{"formula": "(101) face of alpha-cristobalite SiO2 carrying 4.9 hydroxyls per square nanometre as single silanols", "case": "O atom (in C6H19AlHfN3O2; bonded to Al and Hf) of the adsorbed product of the step Al-O-H* + Hf(NMe2)4 → Al-O-Hf(NMe2)3* + HNMe2 (earlier: AlMe3 monomer binds at O-H and loses Me as CH4, then H2O replaces the grafted group's Me with OH, releasing CH4 (twice)), adsorbed at a surface density of 0.61 × 10¹⁴ per cm²", "xc": "HSE06 ΔSCF on r2SCAN+rVV10 geometries", "remark": "not checked against measurements; the product may have lower forms", "XPS chemical shift of O 1s vs. O bonded to 2 H in H2O(g) [eV]": -3.93}
{"formula": "NiAl", "sg": "Pm-3m", "case": "randomly placed Ni vacancies, 2.8 per 100 lattice sites, or 6% of the Ni sites", "xc": "GGA-PBEsol", "crystal density [g/cm³]": 5.88, "relative volume difference from the pristine crystal with the same number of sites (uncertain by 0.5 percentage points or more) [%]": -0.4}
{"formula": "2H-WSe2 (P63/mmc) with a substitutional Nb_W density of 6.7×10²⁰ cm⁻³ (4.17% of the W sublattice)", "case": "layered crystal in bulk form, neutral dopant superlattice, r2SCAN+rVV10 cell parameters of the undoped host, SOC excluded", "xc": "LAK on r2SCAN+rVV10 geometries", "remark": "not checked against measurements", "number of free holes per dopant atom": 1}
{"formula": "distorted, bare (100) slab of cubic TaN", "case": "surface Ta atom (bonded to 5 N, and to N and Si of the adsorbate; 0.4 Å below the adsorbate-free surface's top heavy atom) beside reacted SiH3(NiPr2) (split into C6H16NSi (on N and Ta) and H (on Ta)), adsorbed at a surface density of 0.65 × 10¹⁴ per cm²", "xc": "r2SCAN ΔSCF on r2SCAN+rVV10 geometries", "remark": "its lab check passed, but had no case like this; the thin slab distorts; the surface is metastable, as it has a lower form; the slab is probably too thin, so it may be 0.4 eV off; its calibration, in a metal, may not carry over; other products may be lower", "Fermi-referenced Ta 4f7/2 XPS binding energy calibrated to a single measured peak [eV]": 24.00}
{"formula": "HfCl4 adsorbed on bare wurtzite ZnO(10-10)", "case": "coverage 0.75 per nm², intact", "xc": "r2SCAN+rVV10", "remark": "not checked against measurements", "adsorption energy E_ads (negative = exothermic) [eV]": -4.05}
{"formula": "regular O atom near the a-HfO2/a-InGa3Zn2O8 interface", "case": "0.9 Å into the amorphous HfO2 from interface 2, total charge +1, reaction: O-H → H on another O, sought towards the channel's middle", "xc": "r2SCAN + harmonic transition-state theory", "remark": "one path at one site in one model; only H's modes are counted; no tunnelling; not checked against measurements", "reverse H/D kinetic isotope effect at 125 °C": 3.7, "reverse H/D kinetic isotope effect at 400 °C": 2.3}
{"formula": "ruthenium monosilicide", "sg": "No. 221", "xc": "PBEsol on rescaled r2SCAN geometries", "formation energy [eV per atom]": -0.72, "lab value": "RuSi (phase not stated): formation enthalpy -84.5 kJ/mol, or -0.438 eV/atom (298 K)"}
{"formula": "wurtzite gallium nitride", "sg": "No. 186", "case": "As in an interstitial position", "xc": "r²SCAN", "nearest-neighbor As-N distance (charge state +3) [Å]": 1.80, "nearest-neighbor As-N distance (charge state +1) [Å]": 1.87, "nearest-neighbor As-N distance (charge state 0) [Å]": 1.78, "nearest-neighbor As-N distance (charge state -1) [Å]": 1.84}
{"formula": "adsorbate-free (111) surface of CoSi2 with Si/Co/Si as its top three atomic layers", "case": "surface Si atom (bonded to 4 Co and 2 Si, and to O of the adsorbate; 3.1 Å below the adsorbate-free surface's top heavy atom) beside reacted O3 (split into 2 × O (on Si) and O (on Co and Si)), adsorbed at a surface density of 0.91 × 10¹⁴ per cm²", "xc": "r2SCAN on r2SCAN+rVV10 geometries", "remark": "other products may be lower", "ground-state q_Bader(Si) [e]": 1.11, "net Bader charge of the core-ionized silicon atom, core-hole charge included [e]": 0.19}
{"formula": "SiHCl2 adsorbed on Si-terminated IrSi(011) (axes b < a < c)", "xc": "rev-vdW-DF2", "remark": "some starts fell apart, so it may be short-lived", "shortest adsorbate-to-substrate Si–Ir bond distance [Å]": 2.30, "shortest adsorbate-to-substrate H–Ir bond distance [Å]": 1.77, "shortest adsorbate-to-substrate Cl–Si bond distance [Å]": 2.58, "largest Cl-Si bond length inside the adsorbate [Å]": 2.19, "d(Si–H) in the adsorbate [Å]": 1.72}
{"formula": "pristine TiN (100) facet", "case": "S atom (bonded to 2 C, and to Ti of the surface) of intact adsorbed thiophene, adsorbed at a surface density of 0.86 × 10¹⁴ per cm²", "xc": "r2SCAN on r2SCAN+rVV10 geometries", "ground-state q_Bader(S) [e]": -0.15, "net Bader charge of the core-ionized sulfur atom, core-hole charge included [e]": -0.18, "Bader electrons gained by the adsorbate upon core-hole creation (overestimates the charge transfer)": 0.66}
{"formula": "Al(CH3)2Cl* → Al(CH3)2* + Cl* on the Al-terminated θ-CuAl2(001) surface", "xc": "rev-vdW-DF2", "Al–Cl distance in the transition state, breaking bond [Å]": 3.04, "modulus of the imaginary harmonic frequency of the transition structure on a rigid slab [cm⁻¹]": 82, "net charge on the adsorbate at the saddle point (Bader partitioning) [e]": -1.23, "zero-point energy correction to the forward activation energy [eV]": -0.02}